DFT results

Formula & Space group & Case & Method & Result & lab value \\
\hline
anti-Ruddlesden–Popper Bi2Ca4O & - & point defect Na(Ca) & the study of a defect (r2SCAN+rVV10, against HSE06's band edges) & defect formation energy for a midgap Fermi level, minimized over the allowed atomic chemical potentials -0.14 eV; ΔHf of the defect at EF = E_VBM + Eg/2 on its energetically preferred site, in its most favorable growth limit -0.14 eV & - \\
Ba2Sb3 (10-1) surface & P2_1/c & - & r2SCAN+rVV10 & specific surface energy 0.52 J/m² & - \\
ordered LiBr0.2Cl0.8 & R-3m & - & r²SCAN & heat of formation -2.00 eV per atom & - \\
aluminium orthophosphate (AlPO4) & I-4 & - & r2SCAN+rVV10 & density ρ 2.28 g/cm3; ΔE vs. competing phases 21 meV atom⁻¹; E_coh per atom 5.98 eV per atom & AlPO4 (phase not stated): density 2618 kg/m³ (single crystal) \\